DFT results

With r2SCAN+rVV10, we obtain for the ligand transfer F* + AlCl(CH3)2 → Cl* + AlF(CH3)2, which hands Cl to a top Si atom (originally bonded to 3 O and 1 F) on amorphous SiO2 with 4.1 F per nm² (1.45 nm² cell) (remark: one patch of a glass that a learned potential made) a d_Cl-Si (new bond, product) of 2.01 Å. With r2SCAN-D4//ωB97X-D3(BJ), we obtain for the gas-phase dissociative ionization e⁻ + ZrF4(py) → ZrF3(py)⁺ + F + 2 e⁻ (py: pyridine) (remark: not checked against measurements) a thermochemical onset at 0 K of 12.11 eV. Calculations on gaseous Ru(NMe2)2 (name: bis(dimethylamido)ruthenium) with ωB97M-V//ωB97X-D3(BJ) (remark: the singlet is spin-contaminated, so the true gap is probably about twice this) yield an electronic energy difference (singlet minus triplet) of 0.19 eV. Calculations on the gas-phase reaction Hf(CH3)2Cp2 + SiH3OH → Hf(OSiH3)(CH3)2Cp + CpH (second reactant: a molecular model of a lone silanol, in its smallest model; surface modeled: silica) with ωB97X-D3(BJ) yield a S(TS) − S(separated reactants) at 298 K and 1 bar on the singlet spin surface of -173.8 J/(mol K) and a ΔE_ZPE (singlet TS minus separated reactants) of -10.0 kJ mol⁻¹.